DFT results

A Ga atom (bonded to 5 O; 3.50 Å from the defect) at interstitial H (charge -1; as H on metal; nearest metals Ga at 1.6 Å, Ga at 2.8 Å, Ga at 2.9 Å, Ga at 3.0 Å and Ga at 3.2 Å) in Ga<sub>2</sub>O<sub>3</sub> (amorphous) was studied in LAK on r2SCAN geometries (remark: such values missed their lab check; a learned potential made the glass; usually not the lowest form at this charge), where its C_Q(⁷¹Ga) equals 12.6 MHz.
Within r²SCAN, a Ga atom (bonded to 4 O at 1.82 to 1.95 Å) in a-Ga-Zn-O (cation ratio Ga:Zn = 5:1) (no defects, quench #3) (remark: such values missed their lab check; a learned potential made the glass) is found to have a C_Q(⁷¹Ga) of 24.0 MHz and an electric-field-gradient (EFG) asymmetry η of 0.27.
A Ga atom (bonded to 4 O; to 5 O without the defect; 3.33 Å from the defect) at interstitial H (charge +1; as a hydroxyl; nearest metals Ga at 2.5 Å, In at 2.6 Å, Ga at 2.6 Å, Ga at 2.7 Å and In at 2.8 Å) in a-In-Ga-O (cation ratio In:Ga = 1:5) was studied in r²SCAN (remark: such values missed their lab check; a learned potential made the glass; the sign means little, as η is near 1), where its C_Q(⁷¹Ga) equals 20.9 MHz and its electric-field-gradient (EFG) asymmetry η equals 0.99.
A Ga atom (bonded to 4 O at 1.81 to 1.87 Å) in amorphous In-Ga oxide (In:Ga = 1:2) (defect-free, quenched sample 4) was studied in HSE06 on r2SCAN geometries (remark: such values missed their lab check; a learned potential made the glass), where its C_Q(⁷¹Ga) equals 19.2 MHz.
A Ga atom (bonded to 4 O; 3.72 Å from the defect) at interstitial H (charge +1; as a hydroxyl; nearest metals Ga at 2.4 Å, Zn at 2.4 Å, Ga at 2.7 Å, Ga at 2.7 Å and Zn at 2.9 Å) in a-Ga-Zn-O (cation ratio Ga:Zn = 1:1) was studied in r²SCAN (remark: such values missed their lab check; a learned potential made the glass; includes a lasting rearrangement of the glass), where its C_Q(⁷¹Ga) equals -12.1 MHz and its electric-field-gradient (EFG) asymmetry η equals 0.85.